Within r2SCAN ΔSCF on r2SCAN+rVV10 geometries, a Ti atom (in Cl2Ti; bonded to 2 Cl, and to 3 Ta of the surface) of the adsorbed product of the step TiCl3* → TiCl2* + Cl* (earlier: TiCl4 dissociates at its bond to Cl) on bare (110)-oriented tantalum surface (adsorption density 0.81 nm⁻²) (remark: not checked against measurements; may be in another magnetic state; the product may have lower forms; less sure for a transition metal in a compound) is found to have a titanium 2p3/2 chemical shift (initial-state part, relative to titanium bonded to 4 Cl in TiCl4 vapour, after adding the work function of the surface without adsorbates) of -2.45 eV.
Within r2SCAN ΔSCF on r2SCAN+rVV10 geometries, a Ti atom (bonded to 4 I, and to Si of the surface) of intact adsorbed TiI4 on bare Si(100) slab with p(2×2) dimer buckling (adsorption density 0.85 nm⁻²) (remark: not checked against measurements; at best metastable, as a reacted form is lower; about the mean of a spin-split line; less sure for a transition metal in a compound) is found to have an initial-state part of the Ti 2p3/2 shift (relative to Ti bonded to 4 I in gaseous titanium tetraiodide) of -1.27 eV.